Compound	Symmetry	Functional	Remark	Highest optical phonon frequency at Γ [cm^-1]
GaScO3	R3c	GGA-PBEsol	without LO-TO splitting	643